Computed values

1. bare W(110), surface W atom (bonded to H and 10 W, and to C of the adsorbate; level with the adsorbate-free surface's top heavy atom; one of 3 alike) beside reacted AlEt3 (split into C2H5Al (on W) and 2 × C2H5 (on W)), coverage 0.88 per nm²: r2SCAN ΔSCF on r2SCAN+rVV10 geometries (remark: its lab check passed, but had no case like this; other products may be lower) core-level W 4f7/2 binding energy (from the Fermi level, calibrated to one measured line) 31.26 eV, core-level W 4f7/2 binding-energy shift (relative to the substrate's own line) -0.13 eV, initial-state part of the W 4f7/2 shift (relative to the substrate's own line) 0.04 eV, final-state (screening) part of the W 4f7/2 shift (relative to the substrate's own line) -0.17 eV